Within DFT-LDA, orthorhombic ordered Ba0.5Sr0.5ZrO3 [Amm2] (-1.5% (001) biaxial strain) is found to have a lattice parameter a of 8.117 angstrom, a cell length b of 5.742 angstrom, a c-axis length of 5.926 angstrom, a calculated density of 6.053 g/cm³, an average nearest-neighbor distance of 2.165 angstrom and a shortest Zr–neighbor distance in the first coordination shell of 2.015 angstrom.
Within DFT (PBEsol), cubic zinc sulfide (ZnS) [F-43m] (under 12 GPa pressure) is found to have a calculated bandgap of 2.62 eV. In experiments on ZnS (sphalerite, F-43m) at ambient pressure, the band gap is 3.6 eV (at Γ).
monoclinic SrHfNi4Si4 [C2/m] (-1.5% (010) biaxial strain) was studied in DFT (PBEsol), where its distance from hafnium to the furthest atom in its first coordination sphere equals 3.103 angstrom and its relative change in the (010) interplanar spacing equals 1.281 %.
HfTiNbRuN4 [P2/m] was studied in PET-OMat-S (machine-learned potential), where its softest optical mode frequency at q = 0 (negative if unstable) equals -155.5 cm^-1.
Within PBE+U, orthorhombic Co2VO5 [Cmc21] is found to have a lattice parameter a of 3.588 angstrom, a cell length b of 10.19 angstrom and a c-axis length of 10.11 angstrom.
Within DFT (PBEsol), monoclinic PbPSe3 [P21/c] is found to have an average volume per atom of 25.4 Å³ per atom.
Na2PtI6 [Fm-3m] was studied in r2SCAN meta-GGA (remark: doubtful), where its direction-averaged hole mass mh (harmonic mean) equals 0.785 m₀.
tetragonal Ce2RuAlO6 [P4/mmm] was studied in DFT (PBEsol), where its average volume per atom equals 11.2 Å³ per atom.